Computed values

Task: estimate the r2SCAN shifted to the HSE06 gap result for KNaAmF6 (P-1).
Answer: energy at which direct absorption first reaches 1 per micrometre 3.24 eV, theoretical E_onset − E_g 0.03 eV, energy at which direct absorption first reaches 10 per micrometre 4.96 eV, direct contribution to the absorption coefficient at 589 nm 0.00 per μm and limiting efficiency of a 0.5-micrometre-thick solar cell based on the direct absorption spectrum 2.2 %